Computed values

Task: estimate the DFT (r2SCAN) result for a (11-20)-oriented Ti2PtNiAl2 surface [P-6m2] (8.7 Å film).
Answer: surface energy 2.02 J m⁻²

Task: estimate the SevenNet-0 (machine-learned potential) result for the (100) surface of MgLaIrGe2 [I-4m2] (10.4 Å film).
Answer: surface energy 0.85 J m⁻²

Task: estimate the DFT (r2SCAN) result for a (100)-oriented W5Ag3 surface [Immm] (8.3 Å film).
Answer: surface energy 2.60 J m⁻²

Q: What does r2SCAN+D3(BJ)-ATM give for the (11-20) surface of LaAu2ZnGa2 [P-3m1] (8.8 Å film)?
A: The surface energy is 1.18 J m⁻².

Q: What does HSEsol give for the (11-20) surface of SrGa5 [P6/mmm] (11.4 Å film) (remark: doubtful: it includes the strain energy of another functional's geometry)?
A: The surface energy is 0.74 J m⁻².

Q: What does hybrid DFT (HSE06) give for a (10-10)-oriented TiCoAl surface [P63/mmc] (7.2 Å film) (remark: doubtful: it includes the strain energy of another functional's geometry)?
A: The surface energy is 2.44 J m⁻².

Task: estimate the DFT-LDA result for a (001)-oriented titanium monotelluride surface [Pnma] (10.0 Å film).
Answer: surface energy 1.18 J m⁻²

Task: estimate the WC result for a (100)-oriented SrIn2I4 surface [C2/m] (18.2 Å film) (remark: doubtful: it includes the strain energy of another functional's geometry).
Answer: surface energy 0.04 J m⁻²

Task: estimate the PET-OMat-S (machine-learned potential) result for the (010) surface of MnSnSb2O8 [Cmmm] (10.2 Å film) (remark: not the ground state).
Answer: surface energy 0.49 J m⁻²

Task: estimate the TM result for the (10-10) surface of MgHfAs2 [R-3m] (5.5 Å film) (remark: doubtful: it includes the strain energy of another functional's geometry).
Answer: surface energy 1.22 J m⁻²

Task: estimate the rev-vdW-DF2 result for the (11-20) surface of KSrSb [P63/mmc] (11.5 Å film) (remark: doubtful: it includes the strain energy of another functional's geometry).
Answer: surface energy 0.56 J m⁻²

Task: estimate the hybrid DFT (HSE06) result for a (11-20)-oriented YGa3Al2 surface [P-3m1] (4.5 Å film) (remark: doubtful: it includes the strain energy of another functional's geometry).
Answer: surface energy 0.94 J m⁻²

Q: What does DFT (r2SCAN) give for a (001)-oriented γ-lithium iron(III) oxide surface [I41/amd] (6.1 Å film)?
A: The surface energy is 0.95 J m⁻².

Q: What does hybrid DFT (HSE06) give for a (0001)-oriented Nb3W surface [R-3m] (5.6 Å film) (remark: doubtful: it includes the strain energy of another functional's geometry)?
A: The surface energy is 2.90 J m⁻².

Q: What does DFT (r2SCAN) give for a (110)-oriented Nb4Ru5Zn surface [P4/mmm] (4.4 Å film)?
A: The surface energy is 2.09 J m⁻².

Q: What does r2SCAN+D3(BJ)-ATM give for the (100) surface of TaIrO4 [C2/m] (11.9 Å film)?
A: The surface energy is 1.71 J m⁻².

Task: estimate the SCAN+rVV10 result for the (100) surface of HfTi3P2 [I4mm] (7.2 Å film) (remark: doubtful: it includes the strain energy of another functional's geometry).
Answer: surface energy 2.28 J m⁻²

Q: What does DFT (PBEsol) give for a (110)-oriented ScNbRuRh surface [F-43m] (13.4 Å film)?
A: The surface energy is 1.91 J m⁻².

Task: estimate the DFT (PBEsol) result for a (001)-oriented Mg5In6Al surface [Immm] (20.4 Å film).
Answer: surface energy 0.66 J m⁻²

Task: estimate the hybrid DFT (HSE06) result for a (110)-oriented Ti3Ir surface [Fm-3m] (11.0 Å film) (remark: doubtful: it includes the strain energy of another functional's geometry).
Answer: surface energy 2.11 J m⁻²

Task: estimate the DFT (PBEsol) result for a (100)-oriented SrRuIrGa2 surface [I-4m2] (6.4 Å film).
Answer: surface energy 1.62 J m⁻²

Task: estimate the DFT-LDA result for a (001)-oriented Nb6WMo5 surface [Immm] (20.3 Å film) (remark: doubtful: it includes the strain energy of another functional's geometry).
Answer: surface energy 3.07 J m⁻²

Task: estimate the DFT (PBEsol) result for a (010)-oriented ordered Mg0.5Cd0.5S surface [Cm] (10.2 Å film).
Answer: surface energy 0.54 J m⁻²

Q: What does HSEsol give for a (100)-oriented Pd5Au4Ag2 surface [P-1] (9.5 Å film) (remark: doubtful: it includes the strain energy of another functional's geometry)?
A: The surface energy is 1.67 J m⁻².

Q: What does r2SCAN+D4 give for a (010)-oriented MgCdSSe surface [Cm] (6.3 Å film)?
A: The surface energy is 0.57 J m⁻².

Task: estimate the EAM (force field) result for a (010)-oriented CoPt2Cu4 surface [Immm] (3.6 Å film).
Answer: surface energy 2.26 J m⁻²

Q: What does MACE-MPA-0 (machine-learned potential) give for the (110) surface of YPt2Ge [Pnma] (7.6 Å film)?
A: The surface energy is 1.12 J m⁻².

Q: What does SevenNet-l3i5 (machine-learned potential) give for a (001)-oriented In8Sn surface [I4/mmm] (10.0 Å film)?
A: The surface energy is 0.25 J m⁻².

Task: estimate the HSE12s result for a (110)-oriented MgSc2Ni surface [P4/mmm] (6.8 Å film) (remark: doubtful: it includes the strain energy of another functional's geometry).
Answer: surface energy 1.21 J m⁻²

Q: What does DFT (r2SCAN) give for a (110)-oriented TiTaIn2 surface [P4/mmm] (8.3 Å film)?
A: The surface energy is 1.37 J m⁻².

Task: estimate the MACE-MPA-0 (machine-learned potential) result for a (11-20)-oriented Ti2AgCu3 surface [P3m1] (4.0 Å film).
Answer: surface energy 1.29 J m⁻²

Task: estimate the hybrid DFT (HSE06) result for the (100) surface of Mg2Cd3Se2Te3 [Imm2] (4.5 Å film).
Answer: surface energy 0.25 J m⁻²